Computed values

[vdW-DF2] ZnGeCSe (R3m, no. 160), (11-20) face, 7.1 Å thick: conduction band minimum below the vacuum level = 4.53 eV
[DFT-PBEsol] NbTaO5 (P21/m, no. 11), (0 1 0) face, 5.7 Å thick: conduction band minimum below the vacuum level = 3.74 eV
[DFT (r2SCAN)] SrPbZrTiO6 (I-4), (100) surface, 8.6 Å film: conduction band minimum below the vacuum level = 3.10 eV
[DFT (r2SCAN)] Ca2Ge (Pnma, no. 62), (0 1 0) face, 4.8 Å thick: mean distance to the closest neighbouring atom = 2.877 Å, slab thickness between the outermost nuclei = 2.582 Å, minimum interatomic distance = 2.876 Å
[DFT (r2SCAN)] Zr5HfN6 (C2/m, no. 12), (0 1 0) face, 4.8 Å thick: calculated E_gap = 0.00 eV
[DFT-PBE] BTaO4 (I41/amd, no. 141), silicon-for-boron substitution (Si_{B}), 1 out of 6 (remark: doubtful: it includes the strain energy of another functional's geometry): substitution energy E_sub = 1.99 eV
[MACE-MPA-0 (machine-learned potential)] B2Nb2SO7 (Cm): polycrystalline transverse sound velocity = 3.759 km/s, Debye characteristic temperature from elastic data = 563.4 K
[DFT (r2SCAN)] AlBSb2 (R3m, no. 160), neutral boron vacancy (V_{B}), 28-atom simulation cell (remark: doubtful): density of states within about 0.4 eV of the Fermi energy = 0.162 states/eV per atom
[optB88-vdW] MnPS3 (C2/m), sheet, 2 layers (remark: not the ground state): largest local magnetic moment (spin contribution) = 4.465 Bohr magnetons
[DFT-PBEsol] Pb3S2Te (P-3m1): calculated maximum bandgap in the neighbourhood of the Fermi energy = 0.474 eV, calculated highest occupied to lowest unoccupied eigenvalue gap = 0.474 eV
[MACE-MPA-0 (machine-learned potential)] chalcopyrite MgSiN2, (1 1 0) face, 8.2 Å thick: γ_surf = 2.26 J/m^2
[DFT-PBEsol] B20 CoSi (P213), In substituting for Si, 1 in 16: calculated highest occupied to lowest unoccupied eigenvalue gap = 0.000 eV
[MACE-MPA-0 (machine-learned potential)] SnSi2O6 (C2, no. 5), neutral oxygen vacancy (V_{O}) (site 3 of 3), relative to the pure elements, supercell of 36 atoms: E_form = 4.20 eV
[DFT-PBEsol] PtCuAl4 (P4/mmm), (101) surface, 10.1 Å film: mean distance to the closest neighbouring atom = 2.471 Å, slab thickness between the outermost nuclei = 7.893 Å, minimum interatomic distance = 2.442 Å
[DFT (LDA)] Ga2Al2P3As (Amm2), neutral As vacancy, 32-atom cell (remark: doubtful): net μ_spin per cell = 0.000 Bohr magnetons, largest local magnetic moment (spin contribution) = 0.000 Bohr magnetons
[BLYP] WNbCN (P3m1, no. 156), (11-20) face, 4.4 Å thick: density of states within about 0.2 eV of the Fermi energy = 0.848 states/eV per atom
[DFT-PBEsol] K3P (P63/mmc, no. 194), (0001) face, 15.2 Å thick: conduction band minimum below the vacuum level = 1.88 eV
[DFT-PBEsol] Mo (Im-3m), (001) surface, 11.0 Å film: mean distance to the closest neighbouring atom = 2.653 Å, slab thickness between the outermost nuclei = 9.075 Å, minimum interatomic distance = 2.609 Å
[DFT-PBEsol] Al4PAs2Sb (R3m, no. 160) (remark: without LO-TO splitting): highest-frequency Γ mode without LO–TO splitting = 422 cm-1
[DFT-PBE] CuCo (P-6m2, no. 187), (11-20) face, 7.5 Å thick: mean distance to the closest neighbouring atom = 2.399 Å, slab thickness between the outermost nuclei = 6.254 Å, minimum interatomic distance = 2.329 Å
[MACE-MPA-0 (machine-learned potential)] NbTaAl2O8 (Cm, no. 8): maximum zone-centre vibrational frequency of the computational cell = 959.2 cm-1
[WC] MgSiO3 (C2/m, no. 12) (remark: doubtful: it includes the strain energy of another functional's geometry): enthalpy of formation = -2.68 eV per atom; vs measured: MgSiO3 (enstatite, Pbca): formation enthalpy = -1548.9 kJ/mol (298 K)
[DFT-PBEsol] wurtzite MgO (P63mc), (11-20) surface, 6.6 Å film: calculated E_gap = 3.07 eV; vs measured: bulk MgO (rock-salt, Fm-3m): band gap = 7.8 eV (approximate)
[DFT-PBE] IrPdSi2 (Pmn21), (100) surface, 8.7 Å film (remark: doubtful: it includes the strain energy of another functional's geometry): γ_surf = 1.96 J/m^2
[DFT-PBEsol] ZnNa2GeO4 (C2/m, no. 12), indium-for-zinc substitution (In_{Zn}), 1 out of 4: calculated maximum bandgap in the neighbourhood of the Fermi energy = 1.441 eV, calculated highest occupied to lowest unoccupied eigenvalue gap = 0.000 eV
[PET-OMat-S (machine-learned potential)] Ge5SiN8 (I-4, no. 82), neutral nitrogen vacancy (V_{N}) (next to 3 Ge), relative to the pure elements, supercell of 28 atoms: E_form = 2.15 eV
[DFT (LDA)] TiHf2C3 (P2/m, no. 10) (remark: doubtful: it includes the strain energy of another functional's geometry): enthalpy of formation = -0.93 eV per atom
[DFT (LDA)] Cd2Mg2I5Cl3, ultrathin sheet (remark: doubtful: it includes the strain energy of another functional's geometry): enthalpy of mixing from the two-dimensional end members MgCdCl4 and MgCdI4 of the same structure type = 11.57 meV/atom
[DFT-PBEsol] W3MoTe8, ultrathin sheet: maximum zone-centre vibrational frequency of the computational cell = 281.4 cm-1
[DFT-PBEsol] NiPdSi2 (Pmm2, no. 25), (1 1 0) face, 9.1 Å thick: density of states within about 0.2 eV of the Fermi energy = 0.257 states/eV per atom
[DFT (r2SCAN)] TiSi2-type TiGe2, (0 1 0) face, 6.4 Å thick: calculated E_gap = 0.00 eV; vs measured: bulk TiGe2 (Fddd): band gap = 0 eV (metallic, no gap)
[DFT (r2SCAN)] orthorhombic CaCl2 (Pnnm), (001) surface, 8.2 Å film: γ_surf = 0.43 J/m^2